{"formula": "Ca3Cu2O4Cl2", "sg": "I4/mmm, tetragonal", "xc": "DFT-r2SCAN", "spin polarisation of a current along its best direction [%]": 0.0, "largest altermagnetic splitting [eV]": 0.00, "mean altermagnetic splitting [eV]": 0.000}
{"formula": "Li2RuNbO6", "sg": "R3, rhombohedral", "xc": "DFT-r2SCAN", "density [g/cm³]": 4.96, "cohesive energy [eV/atom]": 5.40}
{"formula": "Os3RhSi4", "sg": "R3, rhombohedral", "xc": "DFT-r2SCAN", "remark": "the magnetic order is undecided", "net magnetic moment [μB/atom]": 0.10}
{"formula": "Cr2MnB2", "sg": "P4/mbm, tetragonal", "xc": "DFT-PBE", "density [g/cm³]": 6.76, "energy above competing phases [meV/atom]": 10, "cohesive energy [eV/atom]": 5.37, "states at Fermi level [per eV per atom]": 0.68}
{"formula": "palladium bromide", "sg": "C2/m, monoclinic", "measured": "PdBr2 (P21/c): cohesive energy = 2.47 eV per atom (heats of formation); PdBr2 (amorphous): density = 5.173 g/cm³ (288 K)", "xc": "r2SCAN+rVV10", "density [g/cm³]": 5.50, "cohesive energy [eV/atom]": 2.84}
{"formula": "Sr7Br12", "sg": "R-3, rhombohedral", "xc": "HSEsol", "net magnetic moment [μB/atom]": 0.00}
{"formula": "C15 HfW2", "sg": "Fd-3m, cubic", "xc": "DFT-r2SCAN", "bulk modulus [GPa]": 232}
{"formula": "TaI3Br", "sg": "Pm, monoclinic", "xc": "DFT-HSE06", "theoretical least direct gap [eV]": 1.67, "theoretical band gap with spin-orbit coupling [eV]": 1.21}
{"formula": "gallium monoxide", "sg": "P63/mmc, hexagonal", "xc": "r2SCAN+rVV10", "net magnetic moment [μB/atom]": 0.00}
{"formula": "β′-lithium nickel phosphate", "xc": "r2SCAN+U", "formation energy [eV/atom]": -2.26}
{"formula": "ZrTc2Si", "sg": "Pnma, orthorhombic", "case": "no spin", "xc": "DFT-r2SCAN", "density [g/cm³]": 8.35, "cohesive energy [eV/atom]": 6.31, "states at Fermi level [per eV per atom]": 0.42}
{"formula": "Pt2CoSi", "sg": "Fmmm, orthorhombic", "xc": "DFT-r2SCAN", "largest atomic moment [μB]": 1.58, "magnetisation [T]": 0.00, "size of the spin polarisation at Fermi level [%]": 0.0, "lead of parallel spins over the best other order [meV per magnetic atom]": -23}